Simulation summary

amorphous InGaZnO4 of low density (5.53 g/cm³), O atom (bonded to 2 Ga and 1 Zn; 3.05 Å from the defect) at an O vacancy (charge 0; the missing O was bonded to 2 Ga and 3 Zn; nearest metals Zn at 1.7 Å, Ga at 1.7 Å, Ga at 2.3 Å, Zn at 2.4 Å and Zn at 2.5 Å)
functional: LAK on r²SCAN geometries
remark: such values missed their lab check; a learned potential made the glass
quadrupole coupling C_Q of ¹⁷O: 4.23 MHz